## bare TiN(100) compared with a-Si3N4 terminated by 4.3 NH2 and 4.3 NH groups per nm², initial uptake of bis(ethylcyclopentadienyl)ruthenium after the inhibitor 1,2,4-triazole (100 Pa; a full layer wherever it stays), precursor at 10 Pa
transition-state theory on optB88-vdW//r2SCAN+rVV10 (no better than guessing on published processes) results
remark: r2SCAN+rVV10 missed its lab check on sticking probabilities; first steps on ideal surfaces, not a film's selectivity; one patch of a glass that a learned potential made; the slab has a lower form; this approach missed its lab check on selectivity; uptake on Si3N4 is rough; uptake on TiN(100) may be too low
log10(rate on TiN(100) / rate on Si3N4) at 150 °C: -14.5
log10(rate on TiN(100) / rate on Si3N4) at 250 °C: -11.6
log10(rate on TiN(100) / rate on Si3N4) at 350 °C: -3.4